DFT results

Within r²SCAN, (PHI3)(PO2I2) [P1] (element: I) is found to have a V_zz(I) of 130.04 10²¹ V/m², a η_Q(I) of 0.03, a ¹²⁷I nuclear quadrupole coupling constant of 2163.3 MHz and a frequency of the upper ¹²⁷I NQR line of 648.8 MHz.